DFT results

compound & symmetry & system & theory & remark & result \\
\hline
adsorbed MoOCl$_4$ on Si-terminated tetragonal MoSi$_2$(112) & - & - & detailed balance with unit sticking on r2SCAN+rVV10//rev-vdW-DF2 & the same calculation in rev-vdW-DF2 missed its lab check on binding energies; the surface itself rearranges & log10(k$_{des}$/s⁻¹) at 200 °C -16.9; log10(k$_{des}$/s⁻¹) at 300 °C -11.0; log10(k$_{des}$/s⁻¹) at 400 °C -6.9 \\
amorphous Al$_2$O$_3$ surface with an OH density of 7.2 nm⁻² & - & butanoic acid adsorbed, 1.11 nm² cell & HSE06-D3(BJ)//r2SCAN+rVV10 & not checked against measurements; one patch of a glass that a learned potential made; the slab has a lower form & non-dissociative adsorption energy (negative if bound) -1.50 eV \\
hexafluoroacetylacetone (enol) adsorbed on bare Cu2O(111) & - & coverage 0.81 per nm², intact & r2SCAN+rVV10 & at best metastable, as a reacted form is lower in r2SCAN+rVV10 & surface deformation energy 0.78 eV; deformation energy of the adsorbate 1.93 eV; interaction energy (E$_{int}$) of the distorted fragments, adsorbate and surface -3.95 eV; E$_{ads}$,nl (nonlocal dispersion part of the adsorption energy) -0.63 eV \\
Ta(CH$_3$OH)(CH$_3$O)$_2$(NH)_ad on N-term. ε-TaN(10-11) & - & - & optB88-vdW//rev-vdW-DF2 & the same calculation in rev-vdW-DF2 missed its lab check & formation energy E$_f$ with respect to solid tantalum and gaseous CH$_4$, H$_2$O, NH$_3$ and H$_2$ -3.29 eV \\
the gas-phase dissociative ionization e⁻ + Si(nPr)Cl3 → SiCl3 + nPr⁺ (rearranged) + 2 e⁻ & - & - & r2SCAN-D4//ωB97X-D3(BJ) & not checked against measurements & thermochemical reaction threshold ΔE(0 K) 10.78 eV \\
an O vacancy near the interface of SiO2 on the polar faces of GaN & - & 2.5 Å into the amorphous SiO2 from interface 1, the Ga face, (0001), of GaN against SiO2, at a site bonded to 2 Si & r2SCAN & one site in one model; a lower state of another sort isn't counted; the defect moves or rebonds away from this site; a charge may be bound only by the small cell; the same calculation in HSE06 missed its lab check & effective correlation energy U for defect charge q = +1 -1.46 eV \\
clean Si(001)-2x1, one Ge in the nearest non-bonded like site of the top layer & - & reaction GeH4(g) → GeH3* + H* (dissociative adsorption) at the two atoms of one dimer (bare Si and bare Si), 2.36 nm² cell & r2SCAN+rVV10 & not checked against measurements & ΔE$_{ads}$ before reaction (negative if bound) -0.53 eV; reaction energy ΔE, separated reactants → product -2.38 eV \\
bare Ru(0001) & - & reaction Hf(OiPr)4 → C12H27HfO4* + H* (by C-H scission; Hf(OiPr)4 = tetraisopropoxohafnium) at a full inhibitor layer of (dimethylamino)trimethylsilane (bound by SiMe3(NMe2) → SiC5H14N* + ½ H2; 1.9 per nm²), 1.57 nm² cell & rev-vdW-DF2//r2SCAN+rVV10 & not checked against measurements; the inhibitors move aside, over an unknown barrier & E(adsorbed products) − E(separated reactants) -0.31 eV \\
W$_2$NiB$_2$ (tungsten nickel boride) & Immm & r2SCAN structure, axes a < b < c & r2SCAN + SOC & - & ballistic conductance per unit area across the (001) plane 0.229 ×10¹⁵ S/m²; ballistic conductance per unit area across the (100) plane 0.262 ×10¹⁵ S/m²; ballistic conductance per unit area across the (010) plane 0.255 ×10¹⁵ S/m²; ballistic conductance per unit area across the (110) plane 0.270 ×10¹⁵ S/m²; ballistic conductance per unit area across the (101) plane 0.257 ×10¹⁵ S/m²; ballistic conductance per unit area across the (011) plane 0.250 ×10¹⁵ S/m² \\
ScAl7N8 & Cm & Cr on Al's site, an ordered alloy, on the 2a site with 4 N neighbours at a mean 1.91 Å & DD-RSH-CAM & less sure for a partly filled d or f shell; a charge may not be stable; this method missed its lab check & double donor level (2+/+) above E$_v$ 0.22 eV; double donor level (2+/+) below E$_c$ 5.79 eV \\
reaction Ti(Cp)* → Ti* + (Cp)* on Si-terminated C54-TiSi2(111) & - & - & r2SCAN+rVV10//rev-vdW-DF2 & this method puts whole depositions too far uphill; the surface itself rearranges & ΔE$_r$ (each adsorbed species calculated separately) 1.98 eV \\
adlayer of NiCp on Si-terminated NiSi2(111) & - & 1.15 nm² cell & optB88-vdW//rev-vdW-DF2 & not checked against measurements & integral formation energy per adsorbate at 0.9 nm⁻², Ni(s)/CH$_4$(g)/H$_2$(g) references 4.64 eV; integral formation energy per adsorbate at 1.7 nm⁻², Ni(s)/CH$_4$(g)/H$_2$(g) references 4.59 eV; integral formation energy per adsorbate at 2.6 nm⁻², Ni(s)/CH$_4$(g)/H$_2$(g) references 4.55 eV; integral formation energy per adsorbate at 3.5 nm⁻², Ni(s)/CH$_4$(g)/H$_2$(g) references 4.86 eV; integral formation energy per adsorbate at 5.2 nm⁻², Ni(s)/CH$_4$(g)/H$_2$(g) references 5.76 eV \\